According to PBE+D3(BJ), ordered WReSe3.5Te0.5 (space group #6) ([100] axis strained by +3%, remaining dimensions unchanged) has a mean nearest-neighbor separation of 2.541 angstrom, a d_min(Se–first shell) of 2.480 angstrom and a largest Se–ligand distance in the first coordination shell of 2.620 angstrom.
At the DFT (PBE) level, SnCu2Au (space group #38) (+1% (001) biaxial strain, out-of-plane dimension fixed) shows a mean nearest-neighbor separation of 2.729 angstrom, a d_min(Sn–first shell) of 2.789 angstrom and a largest Sn–ligand distance in the first coordination shell of 3.147 angstrom.
At the DFT (PBE) level, V2HfH4 (space group #88) (+2% (100) biaxial strain, out-of-plane dimension fixed) shows a mean nearest-neighbor separation of 1.854 angstrom, a d_min(Hf–first shell) of 2.062 angstrom and a largest Hf–ligand distance in the first coordination shell of 2.074 angstrom.
According to PBE+D3(BJ), YCuS2 (space group #62) (constrained to the CuSbS2 lattice) has a mean nearest-neighbor separation of 2.375 angstrom and an Y-site bond length averaged over the 3 nearest neighbours of 2.641 angstrom.